| Compound | Case | Functional | Remark | Transition-state destabilization relative to the clean surface, both energies referenced to the gas (positive = less stable) [eV] |
|---|---|---|---|---|
| reaction Ni(tmeda)Cl2* → Ni(CH3N(CH3)CH2CHN(CH3)CH3)Cl2* + H* on Al/Ni-terminated NiAl(110) precovered with 12.2 Al per nm² | 1.64 nm² cell, tmeda: tetramethylethylenediamine | r2SCAN+rVV10//rev-vdW-DF2 | the same calculation in rev-vdW-DF2 missed its lab check on clean surfaces' barriers; the surface itself rearranges; only an estimate, as no saddle converged; may be bound too weakly, as this method favours another spin; it binds differently on the clean surface | -1.29 |
| the reaction Ru(EtCp)(dmpd)* → Ru(cyclo[C(CHCH3)CHCHCHCH])(dmpd)* + H* on Ru(0001) precovered with 0.6 (EtCp) per nm² | 1.59 nm² cell, dmpd: 2,4-dimethylpentadienyl | RPBE//rev-vdW-DF2 | - | 0.37 |
| reaction Mo((CH3)3CN)2(N(CH3)2)2* → Mo((CH3)3CN)(N(CH3)2)2* + (CH3)3CN* on Mo(110) precovered with 3.4 N(CH3)2 per nm² | simulation cell of 1.75 nm² in the surface plane | rev-vdW-DF2 | this method missed its lab check on clean surfaces' barriers; it binds differently on the clean surface | 4.85 |
| reaction Ni(CH2CHCH2)(Cp)* → Ni(CH2CHCH2)* + (Cp)* on Ni/Si-terminated NiSi(111) precovered with 13.0 Si per nm² | simulation cell of 1.16 nm² in the surface plane | r2SCAN+rVV10//rev-vdW-DF2 | the same calculation in rev-vdW-DF2 missed its lab check on clean surfaces' barriers; the clean surface was searched harder than the layer; DFT didn't follow the whole path; it binds differently on the clean surface; the clean surface's value is doubtful | 2.07 |
| reaction Rh(acac)(cod)* → Rh(cod)* + acac* on Rh(111) precovered with 5.7 NH per nm² | 1.57 nm² cell, acac: acetylacetonate, cod: 1,5-cyclooctadiene | RPBE//rev-vdW-DF2 | it binds differently on the clean surface; the clean surface's value is doubtful | 2.68 |
| H2O* + F* → HF* + OH* on Ir(111) predosed to 13.6 F per nm² | simulation cell of 1.03 nm² in the surface plane | optB88-vdW//rev-vdW-DF2 | the same calculation in rev-vdW-DF2 missed its lab check on clean surfaces' barriers; the clean surface's value is doubtful; the barrier may be too low, as DFT didn't follow the whole path | -1.07 |
| reaction H2* → 2 H* on Al-terminated θ-CuAl2(001) precovered with 9.6 Cl per nm² | simulation cell of 1.46 nm² in the surface plane | RPBE//rev-vdW-DF2 | the layer has a lower arrangement that the search missed; the saddle has no imaginary mode on a rigid slab; the surface itself rearranges; may include a further rebuilding of the surface; DFT didn't follow the whole path; it binds differently on the clean surface | 0.46 |
| dissociation of SiH3N(CH3)2* into SiH2N(CH3)2* and H* on the Si-terminated CoSi2(111) surface precovered with 16.1 Si atoms/nm² | simulation cell of 1.12 nm² in the surface plane | optB88-vdW//rev-vdW-DF2 | the same calculation in rev-vdW-DF2 missed its lab check on clean surfaces' barriers; the clean surface was searched harder than the layer; the clean surface's value is doubtful; it binds differently on the clean surface | 0.25 |